Computed values

AsNaP5Pd3 (Cc, No. 9); r²SCAN; formation energy from the elements -0.47 eV per atom
AuCd6GaMg24S32 (P-43m, No. 215); r2SCANh; formation energy from the elements -1.43 eV per atom